Calculated properties

- ZnSbTe in Pnma, (001) surface: r2SCAN surface energy 0.19 J/m2
- Ag2PbMgS4 in I-4, (100) surface: r2SCAN+rVV10 (remark: may be polar) surface energy 0.64 J/m2
- Cu3MnS4 in #215, (110) facet: r2SCAN surface energy 0.56 J/m2
- Cs2Cu4ReScSe4Te4 in #5, (11-2) facet: r2SCAN surface energy 0.23 J/m2
- LaPt2Al in P63/mmc, (10-13) surface: r2SCAN surface energy 1.20 J/m2
- Sc5Pd4Pt5ZnSn4 in P3m1, (10-13) surface: r2SCAN surface energy 1.37 J/m2
- AcBaNO3Si in #62, (111) facet: r2SCAN surface energy 1.08 J/m2
- RbSc2Te2Th in #123, (001) facet: r2SCAN surface energy 0.27 J/m2
- Hf4In3C2 in P-6m2, (0001) surface: r2SCAN surface energy 0.72 J/m2
- Cu3O12Ta2Ti2 in #201, (100) facet: r2SCAN+U surface energy 1.08 J/m2
- CaPb2S3 in #12, (11-1) facet: r2SCAN+rVV10 surface energy 0.55 J/m2
- CuBS2 in I-42d, (110) surface: r2SCAN+rVV10 surface energy 0.56 J/m2
- Al2BaC2 in #139, (001) facet: r2SCAN (remark: may be polar) surface energy 1.86 J/m2
- Ni3P3Y in #139, (001) facet, spin-paired calculation: PBEsol surface energy 0.90 J/m2
- Si2Ti in #141, (106) facet: r2SCAN surface energy 1.74 J/m2
- LiAlTe2 in I-42d, (101) surface: r2SCAN surface energy 0.40 J/m2
- AsLa3Se3 in #161, (12-32) facet: r2SCAN surface energy 0.82 J/m2
- Ni2Ge in P63/mmc, (21-30) surface, no spin: r2SCAN surface energy 1.57 J/m2
- Li12Ge2S5 in R-3m, (10-11) surface: r2SCAN (remark: perhaps lowered by a distortion) surface energy 0.64 J/m2
- Cs2F4GaH2N in #4, (120) facet: r2SCAN surface energy 0.19 J/m2
- Br9CaCs3Sn2 in #62, (120) facet: r2SCAN+rVV10 surface energy 0.26 J/m2
- AgBeGaO3 in #160, (01-12) facet: r2SCAN surface energy 1.14 J/m2
- AuCd-type NbPt, (100) facet: r2SCAN surface energy 2.30 J/m2
- Ir2Nb3Pt6W in #38, (213) facet: r2SCAN surface energy 2.49 J/m2
- half-Heusler AuMnSn, (210) facet: r2SCAN surface energy 1.11 J/m2
- Ir3O14Tl5 in #166, (11-23) facet: r2SCAN surface energy 1.16 J/m2
- Bi4Ni3Rh3Sb2Y6 in #25, (132) facet, spin-paired calculation: r2SCAN surface energy 1.14 J/m2
- DyGeSe3 in #148, (0001) facet: r2SCAN+rVV10 surface energy 0.14 J/m2
- AuIn in Fm-3m, (210) surface: r2SCAN surface energy 0.61 J/m2
- In3S2Sc3Se4 in #63, (001) facet: r2SCAN+rVV10 (remark: may be polar) surface energy 0.67 J/m2
- Cs2Pd3Se4 in Fmmm, (001) surface: r2SCAN surface energy 0.07 J/m2
- BaNb2O6 in #20, (001) facet: r2SCAN surface energy 0.97 J/m2